Task: estimate the r2SCAN+rVV10 result for the reaction SiMe2(C2H4CF3)(NMe2) → C7H15F3NSi* + H* (by C-H scission, with the H going to the surface's N; SiMe2(C2H4CF3)(NMe2) = (dimethylamino)dimethyl(3,3,3-trifluoropropyl)silane) on bare (100) face of TiN (cell footprint 1.16 nm²) (remark: crowded by its periodic images).
Answer: Bader charge of the reacting Ti atom at the transition state 1.84 e, Bader charge of the reacting N atom at the transition state -1.73 e, Bader charge of the reacting C atom at the transition state -0.21 e and Bader charge of the reacting H atom at the transition state 0.36 e